formula	space group	case	theory	remark	result
K5AuCl4	C2/m, monoclinic	-	HSE03	-	calculated smallest direct gap 3.749 eV
Ga5P4Sb	R3m, rhombohedral	using the Al5P4Sb cell parameters	rMS-RPBEl	doubtful: the gap is so narrow that the bands may be crossed or inverted	calculated smallest direct gap 0.084 eV
In4Al2P5As	P3m1, trigonal	-0.8% (0001) biaxial strain	r²SCAN	-	calculated smallest direct gap 1.229 eV
ZrP2O6H2	P-3m1, trigonal	(0001) plane strained biaxially by +1.6%, remaining dimensions unchanged	HSE06+D3	-	calculated smallest direct gap 5.930 eV; energy relative to the unstrained cell 4.198 meV/atom; mean in-plane stress, positive in tension 3.638 GPa